Computed values

At the r²SCAN+rVV10 level, a surface O atom (bonded to H and Si; 0.8 Å below the adsorbate-free surface's top heavy atom) beside reacted hexafluoroacetylacetone (enol) (split into C5HF6O2 (on Si) and H (on O)) on dehydrated amorphous SiO₂ with strained, exposed Si sites and 1.4 free OH/nm² (surface coverage 0.69 nm⁻²) (remark: one small patch, and a learned potential made the glass; the surface is metastable, as it has a lower form; other products may be lower) shows a bond length O-H of 0.96 Å and a bond length O-Si of 1.61 Å.